Computed values

* baddeleyite-type hafnium oxide, pair made of the N interstitial and a Ti substitutional on Hf, net spin 0 μB at charge +3 and 1 μB at charge +2, in a metastable form at charge +2: r²SCAN (remark: it has rearranged away from the named sites; such values missed their lab check) Franck–Condon relaxation energy in charge state +3 after a vertical transition from charge state +2 0.95 eV, Huang–Rhys factor S for relaxation in charge state +3 from the geometry of charge state +2 19, effective phonon energy at charge +3, +3/+2 configuration coordinate 43 meV, Franck–Condon relaxation energy in charge state +2 after a vertical transition from charge state +3 0.93 eV, Huang–Rhys factor S for relaxation in charge state +2 from the geometry of charge state +3 20, effective phonon energy at charge +2, +3/+2 configuration coordinate 40 meV